With TASK, we obtain for C on Si's site near the interface of SiO2 on the polar faces of 4H-SiC (0.8 Å into the 4H-SiC from interface 1, the Si face, (0001), of 4H-SiC against SiO2, at a site bonded to 3 C + 1 O) (remark: one site in one model; includes a wider rearrangement of the stack; the same calculation in HSE06 missed its lab check) an E_t − E_v (+2/0), 4H-SiC of 0.16 eV.